Simulation summary

Compound & Case & Method & Change in vacuum level on surface modification, aligned to the potential in the slab interior [eV] \\
\hline
hydroxylated monoclinic ZrO₂(001) with 7.5 μ-OH per nm², after adsorbing 1.9 HF/nm² & 1.07 nm² surface cell & RPBE//r²SCAN+rVV10 & -0.09 \\